Calculated properties

BaPt₃ in R3̄m, #166 by PBEsol -> density of states within about 0.2 eV of the Fermi energy 0.530 states/eV per atom
CdHg₄Te₇Zn₂ in Imm2, #44, Se at the Te position (site 3 of 7), 1 in every 14 substituted by HSE12s -> calculated largest spacing between adjacent energy levels near the Fermi level 0.623 eV, calculated HOMO-LUMO gap 0.623 eV
Mg₂S₂SeZn in Cmc2₁, #36, Bi at the Zn position, 1 in every 8 substituted by HSE06 -> energy of substitution 3.20 eV
CaP2N4 in Cc, neutral Ca vacancy, 28-atom cell by r2SCAN -> maximum atomic displacement in the host lattice 0.521 Å